Calculated properties

* Co3 Si2 Zr1 (P6/mmm), neutral cobalt-on-zirconium antisite defect (Co_Zr), 36-atom host supercell: SOGGA11 electronic density of states near the Fermi level (within about 0.4 eV) 0.744 states/eV per atom, degree of spin polarisation around E_F -9.89 %, M_tot per cell 1.676 Bohr magnetons, maximum local spin moment 1.459 Bohr magnetons
* orthorhombic CaVO3 (Pnma), (100) surface, 10.6 Å film: LDA electronic density of states near the Fermi level (within about 0.4 eV) 0.315 states/eV per atom, degree of spin polarisation around E_F 39.50 %, maximum local spin moment 1.119 Bohr magnetons
* C2 Mo1 Ta2 V1 (P3m1): MS0 electronic density of states near the Fermi level (within about 0.4 eV) 0.411 states/eV per atom
* Au5 Cr1 (Cmmm), neutral chromium-on-gold antisite defect (Cr_Au) (site 2 of 3), 24-atom host supercell: r2SCAN electronic density of states near the Fermi level (within about 0.4 eV) 0.389 states/eV per atom, degree of spin polarisation around E_F 6.09 %, M_tot per cell 4.401 Bohr magnetons, maximum local spin moment 4.040 Bohr magnetons
* ScRh6As4 (P-6m2), Si substituting for As (9-fold site), 1 in 12: r2SCAN+rVV10 electronic density of states near the Fermi level (within about 0.4 eV) 0.500 states/eV per atom
* Fe2 Ni3 Pd2 Pt3 (P1): PBEsol electronic density of states near the Fermi level (within about 0.4 eV) 1.006 states/eV per atom, degree of spin polarisation around E_F -37.59 %, maximum local spin moment 2.985 Bohr magnetons, formation energy referenced to the P-1 phases of FePdNi3 and FePdPt3 -24.43 meV per atom
* Bi3 Pd2 Sb3 Zr4 (Fmm2): PBEsol electronic density of states near the Fermi level (within about 0.4 eV) 0.589 states/eV per atom
* Al3 Ru2 (I4/mmm), substitutional titanium impurity at the ruthenium site (Ti_Ru), 1 in every 10 substituted: PBEsol electronic density of states near the Fermi level (within about 0.4 eV) 0.306 states/eV per atom
* Al9 Ru2 Y3 (Immm): rev-vdW-DF2 electronic density of states near the Fermi level (within about 0.4 eV) 0.411 states/eV per atom
* Ag12 Ga1 Zn3 (P4/mmm), neutral zinc-on-silver antisite defect (Zn_Ag) (site 3 of 5), 32-atom host supercell: r2SCAN+SOC electronic density of states near the Fermi level (within about 0.4 eV) 0.286 states/eV per atom
* Al4 Co2 Ni1 Ru1 (P4/mmm): HSE06 electronic density of states near the Fermi level (within about 0.4 eV) 0.219 states/eV per atom
* Ir5 P1 Zr1 (P4/mmm), substitutional niobium impurity at the zirconium site (Nb_Zr), 1 in every 4 substituted: r2SCAN electronic density of states near the Fermi level (within about 0.4 eV) 0.487 states/eV per atom